Simulation summary

Formula; Symmetry; System; Theory; Substitution energy [eV]
Hf2CN; P-3m1; Bi substituting for Hf, 1 in 18; DFT-PBEsol; 7.01
Ti2HfN3; P-3m1; C_N center (next to 6 Ti), on 1 of 12 sublattice sites; r²SCAN+rVV10+SOC; 1.53